Within DFT-PBE, a (11-20) slab of GaScN2 in R3m, #160 (thickness t = 9.9 Å) is found to have an ionization potential (IP) of 4.20 eV.